Relaxed structures from a DFT study of F on C's site at the threading edge (a-type) dislocation in SiC (P63mc)

They can include metastable forms and reference structures, such as a clean host or a free molecule. Learned potentials proposed many of the starting structures, and made any amorphous part.

The defect in the perfect supercell (C239FSi240, charge +1), relaxed in r2SCAN:
480
Lattice="15.3883 -15.992 0 15.3883 15.992 0 0 0 10.0766" pbc="T T T"
Si 13.863 -13.339 -0.001
Si 16.93 -13.318 0.016
Si 12.318 -10.667 0
Si 15.394 -10.661 0.003
Si 18.473 -10.658 0.007
Si 10.777 -7.999 -0.001
Si 13.853 -7.997 0
Si 16.93 -7.995 0.002
Si 20.007 -7.994 0.001
Si 6.159 -5.327 0
Si 9.237 -5.331 0
Si 12.313 -5.331 0
Si 15.389 -5.331 0
Si 18.464 -5.33 -0.001
Si 4.622 -2.66 0.003
Si 7.7 -2.664 0.003
Si 10.776 -2.665 0.001
Si 13.851 -2.665 0
Si 3.088 -0.003 0.016
Si 6.165 0.003 0.008
Si 9.241 0.002 0.003
Si 12.315 0.001 0
Si 4.632 2.672 0.011
Si 7.705 2.668 0.004
Si 10.779 2.667 0
Si 6.164 5.334 0.003
Si 9.239 5.331 0
Si 18.466 10.672 0
Si 16.924 13.346 -0.001
F 30.173 -0.346 1.37
C 13.918 -13.417 1.895
C 16.989 -13.294 1.898
C 12.331 -10.688 1.888
C 15.402 -10.672 1.891
C 18.484 -10.648 1.895
C 7.697 -7.994 1.888
C 10.78 -8.006 1.888
C 13.854 -8.003 1.889
C 16.93 -7.998 1.891
C 20.01 -7.991 1.89
C 6.156 -5.323 1.889
C 9.237 -5.333 1.889
C 12.313 -5.334 1.889
C 15.389 -5.333 1.889
C 18.464 -5.331 1.888
C 21.541 -5.33 1.886
C 24.614 -5.336 1.882
C 7.698 -2.663 1.891
C 10.775 -2.666 1.89
C 13.851 -2.666 1.889
C 16.925 -2.665 1.887
C 19.999 -2.664 1.885
C 23.07 -2.666 1.882
C 26.137 -2.676 1.876
C 4.617 -2.649 1.891
C 3.138 0.036 1.899
C 6.179 0.007 1.895
C 9.245 0.002 1.891
C 12.316 0.001 1.889
C 15.389 0.002 1.887
C 18.462 0.003 1.886
C 21.531 0.003 1.883
C 24.59 0.002 1.875
C 27.627 -0.013 1.867
C 4.653 2.685 1.897
C 7.711 2.67 1.892
C 10.782 2.668 1.889
C 13.855 2.669 1.887
C 16.93 2.67 1.886
C 20.005 2.671 1.885
C 23.084 2.668 1.883
C 26.173 2.655 1.883
C 6.169 5.339 1.891
C 9.24 5.331 1.888
C 12.317 5.334 1.886
C 15.392 5.337 1.886
C 18.468 5.339 1.886
C 21.545 5.337 1.886
C 24.628 5.327 1.886
C 7.697 7.997 1.887
C 10.77 7.989 1.883
C 13.853 8.002 1.884
C 16.928 8.008 1.886
C 20.002 8.011 1.887
C 12.296 10.639 1.876
C 15.387 10.682 1.883
C 18.454 10.695 1.888
C 13.801 13.275 1.868
C 16.884 13.433 1.895
Si 13.879 -11.584 2.518
Si 16.953 -11.528 2.53
Si 9.237 -8.886 2.518
Si 12.321 -8.897 2.52
Si 15.392 -8.887 2.522
Si 18.474 -8.874 2.523
Si 21.549 -8.879 2.521
Si 7.696 -6.217 2.52
Si 10.777 -6.224 2.52
Si 13.851 -6.222 2.52
Si 16.926 -6.219 2.52
Si 20.003 -6.216 2.519
Si 23.076 -6.221 2.517
Si 9.238 -3.555 2.521
Si 12.314 -3.555 2.52
Si 15.388 -3.554 2.52
Si 18.461 -3.554 2.518
Si 21.533 -3.555 2.516
Si 24.599 -3.564 2.511
Si 6.158 -3.549 2.522
Si 28.997 -1.025 2.521
Si 4.651 -0.878 2.53
Si 7.712 -0.886 2.524
Si 10.781 -0.888 2.521
Si 13.853 -0.888 2.52
Si 16.925 -0.887 2.518
Si 19.995 -0.887 2.516
Si 23.058 -0.89 2.513
Si 26.094 -0.901 2.508
Si 3.133 1.808 2.53
Si 6.182 1.784 2.527
Si 9.247 1.779 2.522
Si 12.319 1.778 2.52
Si 15.392 1.779 2.518
Si 18.466 1.78 2.517
Si 21.54 1.78 2.515
Si 24.618 1.778 2.514
Si 27.71 1.764 2.517
Si 7.705 4.446 2.522
Si 10.779 4.444 2.519
Si 13.855 4.445 2.518
Si 16.93 4.446 2.517
Si 20.005 4.448 2.517
Si 23.083 4.446 2.516
Si 26.167 4.437 2.516
Si 4.636 4.458 2.527
Si 9.233 7.105 2.518
Si 12.313 7.108 2.516
Si 15.392 7.112 2.516
Si 18.467 7.116 2.517
Si 21.544 7.115 2.518
Si 10.759 9.758 2.513
Si 13.849 9.775 2.514
Si 16.926 9.785 2.515
Si 20.001 9.79 2.519
Si 12.265 12.392 2.508
Si 15.382 12.458 2.517
Si 18.452 12.482 2.518
Si 15.545 -14.221 2.613
Si 1.612 -0.749 2.613
C 13.858 -11.552 4.409
C 16.941 -11.544 4.425
C 9.235 -8.884 4.413
C 12.315 -8.889 4.414
C 15.392 -8.887 4.416
C 18.471 -8.881 4.418
C 21.547 -8.882 4.415
C 7.695 -6.216 4.414
C 10.774 -6.221 4.414
C 13.851 -6.222 4.415
C 16.927 -6.22 4.415
C 20.004 -6.218 4.414
C 23.079 -6.219 4.411
C 9.236 -3.554 4.416
C 12.313 -3.555 4.415
C 15.388 -3.555 4.414
C 18.463 -3.554 4.413
C 21.538 -3.554 4.41
C 24.612 -3.556 4.406
C 6.158 -3.548 4.416
C 4.63 -0.88 4.425
C 7.704 -0.886 4.419
C 10.778 -0.888 4.416
C 13.852 -0.889 4.414
C 16.927 -0.888 4.412
C 20.001 -0.888 4.41
C 23.075 -0.889 4.407
C 26.148 -0.893 4.399
C 29.247 -0.881 4.357
C 3.095 1.786 4.427
C 6.168 1.781 4.421
C 9.242 1.779 4.417
C 12.317 1.778 4.414
C 15.392 1.779 4.413
C 18.467 1.779 4.411
C 21.543 1.779 4.41
C 24.622 1.777 4.408
C 27.706 1.778 4.406
C 4.627 4.448 4.421
C 7.701 4.445 4.417
C 10.777 4.444 4.414
C 13.854 4.445 4.412
C 16.93 4.446 4.412
C 20.006 4.446 4.411
C 23.084 4.445 4.411
C 26.164 4.441 4.41
C 9.234 7.108 4.412
C 12.313 7.111 4.411
C 15.391 7.113 4.411
C 18.467 7.114 4.412
C 21.544 7.112 4.412
C 10.767 9.771 4.407
C 13.85 9.778 4.408
C 16.928 9.781 4.41
C 20.005 9.781 4.413
C 12.3 12.434 4.399
C 15.393 12.447 4.407
C 18.469 12.449 4.409
C 15.412 -14.192 4.473
C 1.571 -0.878 4.473
Si 13.852 -13.312 5.039
Si 12.314 -10.662 5.035
Si 15.396 -10.659 5.041
Si 18.479 -10.653 5.046
Si 7.696 -7.994 5.037
Si 10.774 -7.997 5.037
Si 13.852 -7.997 5.039
Si 16.93 -7.994 5.04
Si 20.009 -7.992 5.04
Si 6.158 -5.327 5.039
Si 9.236 -5.33 5.039
Si 12.313 -5.332 5.039
Si 15.389 -5.331 5.039
Si 18.465 -5.33 5.038
Si 21.54 -5.33 5.036
Si 24.615 -5.334 5.032
Si 4.624 -2.659 5.041
Si 7.701 -2.663 5.041
Si 10.776 -2.665 5.039
Si 13.851 -2.665 5.038
Si 16.925 -2.665 5.037
Si 19.999 -2.665 5.035
Si 23.073 -2.666 5.032
Si 26.145 -2.671 5.028
Si 0.018 0.011 5.03
Si 6.172 0.006 5.047
Si 9.243 0.002 5.041
Si 12.316 0.001 5.039
Si 15.39 0.001 5.037
Si 18.463 0.002 5.036
Si 21.536 0.002 5.033
Si 24.607 0.001 5.03
Si 27.68 0.007 5.013
Si 4.637 2.675 5.048
Si 7.708 2.67 5.043
Si 10.78 2.667 5.039
Si 13.854 2.667 5.037
Si 16.929 2.668 5.036
Si 20.004 2.669 5.035
Si 23.079 2.669 5.033
Si 26.158 2.669 5.031
Si 6.166 5.336 5.042
Si 9.24 5.332 5.038
Si 12.316 5.332 5.036
Si 15.392 5.333 5.035
Si 18.468 5.335 5.035
Si 21.544 5.335 5.035
Si 24.622 5.332 5.035
Si 7.696 7.997 5.037
Si 10.772 7.993 5.035
Si 13.852 7.997 5.034
Si 16.929 8 5.035
Si 20.006 8.001 5.036
Si 12.304 10.653 5.03
Si 15.39 10.662 5.032
Si 18.468 10.667 5.035
Si 13.845 13.309 5.013
Si 16.942 13.324 5.039
Si 16.957 -13.309 5.067
Si 3.109 0.016 5.067
C 13.847 -13.316 6.917
C 12.314 -10.664 6.926
C 15.393 -10.664 6.93
C 18.473 -10.661 6.935
C 7.697 -7.994 6.926
C 10.775 -7.997 6.926
C 13.852 -7.999 6.928
C 16.929 -7.998 6.929
C 20.007 -7.995 6.928
C 6.157 -5.326 6.927
C 9.236 -5.33 6.927
C 12.313 -5.332 6.927
C 15.389 -5.332 6.927
C 18.465 -5.331 6.926
C 21.541 -5.331 6.924
C 24.617 -5.332 6.921
C 4.618 -2.66 6.93
C 7.697 -2.663 6.93
C 10.775 -2.665 6.928
C 13.851 -2.665 6.927
C 16.926 -2.665 6.926
C 20.001 -2.665 6.924
C 23.076 -2.666 6.92
C 26.15 -2.669 6.914
C 6.162 0.005 6.935
C 9.239 0.002 6.93
C 12.315 0.001 6.927
C 15.39 0.002 6.926
C 18.464 0.002 6.924
C 21.538 0.001 6.921
C 24.611 -0.001 6.916
C 27.685 -0.008 6.894
C 30.763 -0.007 6.925
C 4.627 2.67 6.937
C 7.702 2.668 6.931
C 10.778 2.667 6.927
C 13.854 2.668 6.926
C 16.929 2.669 6.925
C 20.005 2.669 6.923
C 23.082 2.668 6.922
C 26.161 2.666 6.921
C 6.162 5.333 6.93
C 9.238 5.332 6.926
C 12.315 5.333 6.925
C 15.392 5.335 6.924
C 18.468 5.336 6.924
C 21.545 5.335 6.924
C 24.624 5.331 6.924
C 7.695 7.997 6.925
C 10.772 7.995 6.922
C 13.852 7.999 6.922
C 16.93 8.002 6.924
C 20.007 8.002 6.925
C 12.304 10.658 6.917
C 15.39 10.665 6.921
C 18.467 10.668 6.926
C 13.835 13.321 6.894
C 16.936 13.321 6.917
C 16.939 -13.324 6.951
C 3.087 0.009 6.951
Si 26.152 -4.448 7.548
Si 24.609 -1.778 7.548
Si 27.685 -1.783 7.532
Si 1.545 0.891 7.549
Si 26.143 0.89 7.538
Si 29.203 0.904 7.501
Si 13.842 11.537 7.539
Si 15.384 14.179 7.501
Si 12.309 -12.435 7.559
Si 15.392 -12.435 7.562
Si 18.482 -12.432 7.573
Si 10.774 -9.772 7.557
Si 13.852 -9.773 7.559
Si 16.933 -9.771 7.562
Si 20.012 -9.77 7.562
Si 9.236 -7.107 7.558
Si 12.313 -7.108 7.558
Si 15.39 -7.107 7.559
Si 18.468 -7.107 7.559
Si 21.545 -7.107 7.557
Si 4.62 -4.439 7.559
Si 7.698 -4.44 7.559
Si 10.775 -4.442 7.559
Si 13.851 -4.442 7.558
Si 16.926 -4.441 7.558
Si 20.002 -4.442 7.556
Si 23.077 -4.443 7.553
Si 3.084 -1.776 7.562
Si 6.162 -1.773 7.562
Si 9.238 -1.775 7.56
Si 12.314 -1.776 7.559
Si 15.388 -1.775 7.557
Si 18.463 -1.775 7.556
Si 21.536 -1.776 7.553
Si 4.632 0.898 7.573
Si 7.704 0.892 7.563
Si 10.778 0.891 7.559
Si 13.853 0.891 7.557
Si 16.927 0.891 7.556
Si 20 0.892 7.554
Si 23.072 0.891 7.55
Si 6.168 3.559 7.564
Si 9.242 3.556 7.559
Si 12.316 3.556 7.557
Si 15.392 3.557 7.556
Si 18.466 3.558 7.555
Si 21.542 3.558 7.554
Si 24.619 3.556 7.553
Si 7.701 6.221 7.559
Si 10.776 6.218 7.556
Si 13.853 6.22 7.555
Si 16.93 6.223 7.555
Si 20.006 6.224 7.556
Si 23.084 6.222 7.556
Si 9.232 8.883 7.554
Si 12.309 8.878 7.551
Si 15.39 8.885 7.554
Si 18.469 8.889 7.556
Si 21.547 8.888 7.557
Si 16.93 11.549 7.559
C 23.078 -4.443 9.447
C 26.153 -4.447 9.443
C 21.537 -1.775 9.447
C 24.61 -1.778 9.442
C 27.684 -1.784 9.431
C 20 0.893 9.448
C 23.072 0.892 9.444
C 26.141 0.887 9.434
C 29.189 0.895 9.384
C 18.467 3.56 9.45
C 21.544 3.558 9.449
C 24.624 3.553 9.449
C 10.775 6.218 9.45
C 13.853 6.223 9.449
C 9.233 8.883 9.448
C 12.309 8.879 9.444
C 15.389 8.891 9.449
C 13.839 11.537 9.434
C 15.369 14.171 9.384
C 12.321 -12.449 9.459
C 15.393 -12.445 9.458
C 18.472 -12.444 9.465
C 10.779 -9.778 9.452
C 13.855 -9.778 9.454
C 16.932 -9.777 9.456
C 20.01 -9.774 9.456
C 9.238 -7.109 9.453
C 12.314 -7.11 9.453
C 15.391 -7.11 9.454
C 18.467 -7.109 9.454
C 21.545 -7.108 9.451
C 4.617 -4.435 9.454
C 7.697 -4.44 9.454
C 10.775 -4.442 9.453
C 13.851 -4.443 9.453
C 16.927 -4.442 9.452
C 20.002 -4.442 9.45
C 3.076 -1.77 9.458
C 6.158 -1.772 9.457
C 9.236 -1.775 9.455
C 12.313 -1.776 9.453
C 15.388 -1.775 9.452
C 18.463 -1.775 9.45
C 1.507 0.87 9.488
C 4.616 0.895 9.465
C 7.699 0.892 9.457
C 10.776 0.891 9.454
C 13.852 0.891 9.452
C 16.926 0.892 9.45
C 6.165 3.557 9.457
C 9.24 3.555 9.453
C 12.316 3.557 9.451
C 15.392 3.559 9.45
C 7.7 6.22 9.453
C 16.93 6.226 9.45
C 20.007 6.227 9.451
C 23.086 6.221 9.451
C 18.466 8.896 9.452
C 21.546 8.889 9.452
C 16.924 11.566 9.459
Si 30.705 -0.041 9.762
Si 27.656 -0.01 10.041
Si 13.819 13.297 10.041
Si 7.697 -7.994 10.075
Si 21.539 -5.331 10.074
Si 24.613 -5.336 10.07
Si 16.925 -2.664 10.075
Si 19.998 -2.665 10.073
Si 23.07 -2.667 10.07
Si 26.139 -2.675 10.062
Si 15.389 0.002 10.075
Si 18.462 0.003 10.074
Si 21.533 0.002 10.071
Si 24.599 -0.001 10.063
Si 13.854 2.668 10.075
Si 16.929 2.669 10.074
Si 20.003 2.67 10.073
Si 23.079 2.669 10.071
Si 26.159 2.664 10.071
Si 12.315 5.332 10.074
Si 15.392 5.334 10.074
Si 18.468 5.336 10.074
Si 21.545 5.336 10.074
Si 24.624 5.331 10.074
Si 7.695 7.996 10.075
Si 10.77 7.991 10.072
Si 13.851 7.997 10.072
Si 16.93 8.002 10.074
Si 20.006 8.004 10.075
Si 12.299 10.648 10.063
Si 15.388 10.664 10.071

The defect in the perfect supercell (C239FSi240, charge -1), relaxed in r2SCAN:
480
Lattice="15.3883 -15.992 0 15.3883 15.992 0 0 0 10.0766" pbc="T T T"
Si 13.861 -13.351 0.01
Si 16.916 -13.351 0.01
Si 12.314 -10.678 0
Si 18.462 -10.678 0
Si 7.695 -7.995 -0.001
Si 6.158 -5.326 0
Si 24.619 -5.326 0
Si 4.622 -2.659 0.001
Si 7.7 -2.664 0
Si 23.076 -2.663 0
Si 26.154 -2.659 0.001
Si 6.169 0.004 0.003
Si 9.242 0.003 -0.001
Si 12.315 0.003 -0.001
Si 15.388 0.002 -0.001
Si 18.461 0.003 -0.001
Si 21.535 0.003 -0.001
Si 24.608 0.004 0.003
Si 4.62 2.666 0.004
Si 7.7 2.669 -0.001
Si 10.777 2.671 0
Si 13.851 2.672 0
Si 16.925 2.672 0
Si 20 2.671 0
Si 23.077 2.669 -0.001
Si 26.157 2.666 0.004
Si 9.235 5.336 0
Si 12.313 5.341 0.001
Si 15.388 5.342 0.002
Si 18.464 5.341 0.001
Si 21.541 5.336 0
Si 7.693 7.998 -0.001
Si 10.773 8.006 0.002
Si 13.851 8.012 0.005
Si 16.926 8.012 0.005
Si 20.004 8.006 0.002
Si 12.311 10.676 0.009
Si 15.388 10.686 0.018
Si 18.466 10.677 0.009
Si 13.853 13.363 0.011
Si 16.924 13.363 0.011
F 15.395 15.84 1.045
C 13.884 -13.409 1.881
C 16.893 -13.409 1.881
C 12.32 -10.685 1.886
C 15.388 -10.689 1.877
C 18.457 -10.685 1.886
C 7.694 -7.994 1.888
C 10.777 -8.005 1.886
C 13.852 -8.01 1.883
C 16.924 -8.01 1.883
C 20 -8.005 1.886
C 6.159 -5.326 1.889
C 9.238 -5.334 1.888
C 12.315 -5.337 1.886
C 15.388 -5.339 1.885
C 18.462 -5.337 1.886
C 21.538 -5.334 1.888
C 24.618 -5.326 1.889
C 4.629 -2.659 1.886
C 7.704 -2.665 1.888
C 10.779 -2.667 1.888
C 13.852 -2.668 1.887
C 16.924 -2.668 1.887
C 19.998 -2.667 1.888
C 23.072 -2.665 1.888
C 26.147 -2.659 1.886
C 3.155 0.009 1.876
C 6.192 0.004 1.888
C 9.251 0.002 1.888
C 12.319 0.002 1.888
C 15.388 0.002 1.888
C 18.458 0.002 1.888
C 21.525 0.002 1.888
C 24.584 0.004 1.888
C 27.622 0.009 1.876
C 4.63 2.669 1.889
C 7.706 2.67 1.887
C 10.779 2.672 1.888
C 13.852 2.673 1.889
C 16.925 2.673 1.889
C 19.997 2.672 1.889
C 23.071 2.67 1.888
C 26.147 2.669 1.889
C 6.159 5.333 1.887
C 9.238 5.339 1.888
C 12.314 5.343 1.89
C 15.388 5.344 1.891
C 18.462 5.343 1.89
C 21.539 5.339 1.888
C 24.618 5.332 1.887
C 7.694 7.999 1.888
C 10.776 8.012 1.891
C 13.852 8.019 1.894
C 16.925 8.019 1.894
C 20.001 8.012 1.891
C 12.318 10.697 1.894
C 15.388 10.712 1.903
C 18.459 10.697 1.894
C 13.871 13.453 1.911
C 16.905 13.454 1.912
Si 13.87 -11.623 2.497
Si 16.906 -11.622 2.496
Si 9.234 -8.887 2.517
Si 12.318 -8.908 2.514
Si 15.388 -8.915 2.511
Si 18.459 -8.908 2.514
Si 21.543 -8.886 2.517
Si 7.696 -6.218 2.519
Si 10.776 -6.228 2.517
Si 13.851 -6.234 2.515
Si 16.925 -6.234 2.515
Si 20 -6.228 2.517
Si 23.081 -6.218 2.519
Si 9.239 -3.556 2.518
Si 12.315 -3.56 2.518
Si 15.388 -3.561 2.517
Si 18.462 -3.56 2.518
Si 21.538 -3.556 2.518
Si 6.159 -3.55 2.518
Si 24.617 -3.55 2.519
Si 4.649 -0.882 2.508
Si 7.714 -0.886 2.519
Si 10.782 -0.889 2.518
Si 13.853 -0.89 2.518
Si 16.924 -0.89 2.518
Si 19.994 -0.889 2.518
Si 23.063 -0.886 2.519
Si 26.127 -0.882 2.509
Si 3.074 1.771 2.505
Si 6.164 1.78 2.517
Si 9.241 1.78 2.518
Si 12.315 1.781 2.519
Si 15.388 1.781 2.52
Si 18.462 1.781 2.519
Si 21.536 1.78 2.518
Si 24.613 1.78 2.517
Si 27.703 1.771 2.505
Si 4.617 4.437 2.514
Si 7.698 4.446 2.518
Si 23.079 4.446 2.518
Si 26.16 4.437 2.514
Si 10.776 4.45 2.52
Si 13.851 4.452 2.521
Si 16.925 4.452 2.521
Si 20.001 4.45 2.52
Si 9.236 7.117 2.52
Si 12.315 7.124 2.522
Si 15.388 7.126 2.523
Si 18.462 7.124 2.522
Si 21.54 7.117 2.519
Si 10.778 9.795 2.522
Si 13.855 9.807 2.525
Si 16.922 9.807 2.525
Si 19.998 9.795 2.522
Si 12.33 12.499 2.516
Si 15.388 12.524 2.53
Si 18.446 12.499 2.516
Si 15.391 -14.611 2.648
Si 1.589 -0.685 2.673
Si 29.188 -0.687 2.672
C 13.851 -11.569 4.395
C 16.926 -11.569 4.395
C 9.233 -8.886 4.412
C 12.312 -8.895 4.409
C 15.388 -8.9 4.407
C 18.464 -8.895 4.409
C 21.544 -8.886 4.412
C 7.698 -6.219 4.413
C 10.775 -6.225 4.412
C 13.851 -6.229 4.41
C 16.925 -6.229 4.41
C 20.001 -6.225 4.412
C 23.079 -6.219 4.413
C 6.165 -3.553 4.413
C 9.241 -3.557 4.413
C 12.315 -3.559 4.412
C 15.388 -3.56 4.412
C 18.462 -3.559 4.412
C 21.536 -3.556 4.413
C 24.611 -3.554 4.413
C 4.642 -0.889 4.406
C 7.71 -0.889 4.414
C 10.781 -0.89 4.413
C 13.852 -0.89 4.413
C 16.924 -0.89 4.413
C 19.996 -0.89 4.413
C 23.067 -0.889 4.414
C 26.135 -0.889 4.406
C 3.087 1.765 4.407
C 6.166 1.777 4.413
C 9.241 1.779 4.414
C 12.315 1.779 4.414
C 15.388 1.779 4.415
C 18.462 1.779 4.414
C 21.536 1.779 4.414
C 24.611 1.777 4.413
C 27.69 1.765 4.407
C 4.62 4.438 4.41
C 7.699 4.444 4.413
C 10.776 4.447 4.415
C 13.851 4.448 4.416
C 16.926 4.448 4.416
C 20.001 4.447 4.415
C 23.078 4.444 4.413
C 26.157 4.438 4.41
C 9.234 7.111 4.414
C 12.312 7.116 4.417
C 15.388 7.117 4.418
C 18.464 7.116 4.417
C 21.543 7.111 4.414
C 10.769 9.777 4.417
C 13.85 9.785 4.421
C 16.927 9.785 4.421
C 20.008 9.777 4.417
C 12.297 12.439 4.407
C 18.48 12.439 4.407
C 15.388 12.456 4.427
C 15.388 -14.249 4.495
C 1.581 -0.912 4.535
C 29.196 -0.912 4.535
Si 13.849 -13.343 5.023
Si 16.928 -13.343 5.023
Si 12.317 -10.678 5.026
Si 15.388 -10.685 5.021
Si 18.46 -10.677 5.026
Si 7.697 -7.996 5.037
Si 10.776 -8.004 5.034
Si 13.852 -8.01 5.032
Si 16.925 -8.01 5.032
Si 20 -8.004 5.034
Si 6.16 -5.328 5.038
Si 9.238 -5.334 5.036
Si 12.314 -5.338 5.035
Si 15.388 -5.34 5.034
Si 18.462 -5.338 5.035
Si 21.538 -5.334 5.036
Si 24.617 -5.328 5.038
Si 4.626 -2.661 5.033
Si 7.703 -2.665 5.037
Si 10.778 -2.668 5.037
Si 13.852 -2.669 5.036
Si 16.925 -2.669 5.036
Si 19.999 -2.668 5.037
Si 23.074 -2.665 5.037
Si 26.151 -2.661 5.033
Si 6.17 0.001 5.035
Si 9.243 0.001 5.037
Si 12.316 0.001 5.037
Si 15.388 0.001 5.037
Si 18.461 0.001 5.037
Si 21.534 0.001 5.037
Si 24.607 0.001 5.036
Si 4.618 2.659 5.032
Si 7.699 2.667 5.036
Si 10.776 2.669 5.038
Si 13.851 2.67 5.038
Si 16.926 2.67 5.038
Si 20.001 2.669 5.038
Si 23.078 2.667 5.036
Si 26.159 2.659 5.032
Si 6.154 5.328 5.035
Si 9.234 5.334 5.037
Si 12.312 5.339 5.039
Si 15.388 5.34 5.04
Si 18.464 5.339 5.039
Si 21.543 5.334 5.037
Si 24.623 5.328 5.035
Si 7.692 7.996 5.037
Si 10.771 8.002 5.039
Si 13.85 8.009 5.042
Si 16.927 8.009 5.042
Si 20.006 8.002 5.039
Si 12.306 10.67 5.038
Si 15.388 10.68 5.044
Si 18.47 10.67 5.038
Si 3.112 -0.006 5.056
Si 27.664 -0.006 5.056
Si 13.824 13.312 5.053
Si 16.953 13.312 5.053
Si 15.389 15.968 5.093
C 13.837 -13.316 6.904
C 16.939 -13.316 6.904
C 12.31 -10.667 6.919
C 15.388 -10.673 6.915
C 18.467 -10.667 6.919
C 7.696 -7.995 6.926
C 10.774 -8 6.923
C 13.851 -8.004 6.921
C 16.926 -8.004 6.921
C 20.003 -8 6.923
C 6.16 -5.329 6.927
C 9.238 -5.332 6.925
C 12.314 -5.335 6.924
C 15.388 -5.336 6.924
C 18.463 -5.335 6.924
C 21.539 -5.332 6.925
C 24.616 -5.329 6.927
C 4.626 -2.665 6.925
C 7.703 -2.665 6.926
C 10.778 -2.667 6.926
C 13.852 -2.667 6.925
C 16.925 -2.667 6.925
C 19.999 -2.667 6.926
C 23.074 -2.665 6.926
C 26.15 -2.665 6.925
C 3.119 -0.002 6.925
C 6.172 0.001 6.926
C 9.244 0.001 6.926
C 12.316 0.002 6.926
C 15.388 0.002 6.926
C 18.461 0.002 6.926
C 21.533 0.001 6.926
C 24.605 0.001 6.926
C 27.658 -0.002 6.925
C 4.625 2.665 6.923
C 7.702 2.668 6.925
C 10.777 2.669 6.927
C 13.851 2.67 6.927
C 16.925 2.67 6.927
C 19.999 2.669 6.927
C 23.075 2.667 6.926
C 26.151 2.665 6.923
C 6.158 5.331 6.924
C 9.236 5.334 6.926
C 12.313 5.337 6.928
C 15.388 5.338 6.929
C 18.464 5.337 6.928
C 21.541 5.334 6.926
C 24.619 5.331 6.924
C 7.693 7.997 6.926
C 10.771 8 6.928
C 13.85 8.004 6.932
C 16.927 8.004 6.932
C 20.006 8 6.928
C 12.306 10.663 6.931
C 15.388 10.668 6.939
C 18.471 10.663 6.931
C 13.826 13.298 6.921
C 16.951 13.298 6.921
C 15.388 15.976 6.984
Si 15.388 -12.452 7.547
Si 1.594 0.91 7.499
Si 29.183 0.91 7.5
Si 15.388 14.14 7.49
Si 12.306 -12.442 7.559
Si 18.47 -12.442 7.558
Si 10.775 -9.779 7.554
Si 13.851 -9.785 7.551
Si 16.925 -9.785 7.551
Si 20.002 -9.779 7.554
Si 9.237 -7.11 7.556
Si 12.314 -7.115 7.554
Si 15.388 -7.117 7.553
Si 18.463 -7.115 7.554
Si 21.54 -7.11 7.556
Si 4.621 -4.439 7.56
Si 7.699 -4.442 7.557
Si 10.776 -4.445 7.556
Si 13.851 -4.447 7.555
Si 16.925 -4.447 7.555
Si 20 -4.445 7.556
Si 23.077 -4.442 7.557
Si 26.155 -4.439 7.56
Si 3.086 -1.778 7.556
Si 6.164 -1.775 7.557
Si 9.24 -1.776 7.557
Si 12.314 -1.777 7.557
Si 15.388 -1.777 7.556
Si 18.462 -1.777 7.557
Si 21.537 -1.776 7.557
Si 24.613 -1.775 7.558
Si 27.691 -1.778 7.556
Si 4.639 0.893 7.565
Si 7.705 0.891 7.557
Si 10.778 0.892 7.558
Si 13.852 0.892 7.558
Si 16.925 0.892 7.558
Si 19.998 0.892 7.558
Si 23.072 0.891 7.557
Si 26.138 0.893 7.565
Si 6.159 3.554 7.556
Si 9.237 3.557 7.557
Si 12.313 3.56 7.559
Si 15.388 3.561 7.559
Si 18.464 3.56 7.559
Si 21.54 3.557 7.557
Si 24.618 3.554 7.556
Si 7.694 6.22 7.557
Si 10.772 6.225 7.559
Si 13.85 6.229 7.561
Si 16.927 6.229 7.561
Si 20.005 6.225 7.559
Si 23.083 6.22 7.557
Si 9.23 8.887 7.558
Si 12.308 8.891 7.562
Si 15.388 8.895 7.566
Si 18.469 8.891 7.562
Si 21.547 8.887 7.558
Si 13.843 11.547 7.577
Si 16.933 11.547 7.578
C 15.388 14.146 9.329
C 15.388 -12.457 9.438
C 10.774 -9.779 9.45
C 13.851 -9.785 9.446
C 16.926 -9.785 9.446
C 20.003 -9.779 9.45
C 12.314 -7.114 9.449
C 15.388 -7.115 9.448
C 18.463 -7.114 9.449
C 3.086 -1.774 9.448
C 27.69 -1.774 9.448
C 1.586 0.899 9.359
C 29.192 0.898 9.361
C 12.312 -12.451 9.452
C 18.465 -12.451 9.452
C 9.237 -7.11 9.451
C 21.54 -7.11 9.451
C 4.621 -4.437 9.454
C 7.7 -4.441 9.452
C 10.777 -4.444 9.451
C 13.851 -4.445 9.45
C 16.925 -4.445 9.45
C 20 -4.444 9.451
C 23.077 -4.441 9.452
C 26.155 -4.437 9.454
C 6.165 -1.774 9.452
C 9.241 -1.775 9.452
C 12.315 -1.776 9.452
C 15.388 -1.776 9.451
C 18.462 -1.776 9.452
C 21.536 -1.775 9.452
C 24.612 -1.774 9.452
C 4.634 0.891 9.455
C 7.707 0.892 9.451
C 10.78 0.893 9.452
C 13.852 0.894 9.452
C 16.924 0.894 9.452
C 19.997 0.893 9.452
C 23.069 0.892 9.451
C 26.143 0.891 9.455
C 6.162 3.555 9.45
C 9.239 3.559 9.452
C 12.314 3.562 9.453
C 15.388 3.563 9.454
C 18.462 3.562 9.453
C 21.537 3.559 9.452
C 24.615 3.555 9.45
C 7.696 6.221 9.451
C 10.774 6.227 9.454
C 13.851 6.232 9.456
C 16.926 6.232 9.456
C 20.003 6.227 9.454
C 23.081 6.221 9.451
C 9.231 8.888 9.453
C 12.31 8.896 9.457
C 15.388 8.902 9.461
C 18.467 8.896 9.457
C 21.546 8.888 9.453
C 13.845 11.567 9.475
C 16.931 11.567 9.475
Si 15.389 15.971 9.529
Si 15.388 -10.685 10.07
Si 10.775 -8.004 10.074
Si 13.851 -8.01 10.072
Si 16.925 -8.01 10.072
Si 20.001 -8.004 10.074
Si 9.237 -5.333 10.075
Si 12.314 -5.337 10.074
Si 15.388 -5.339 10.073
Si 18.463 -5.337 10.074
Si 21.54 -5.333 10.075
Si 10.777 -2.667 10.075
Si 13.851 -2.668 10.075
Si 16.925 -2.668 10.075
Si 20 -2.666 10.075
Si 3.091 -0.002 10.074
Si 27.686 -0.002 10.074
Si 6.156 5.33 10.075
Si 24.621 5.33 10.075
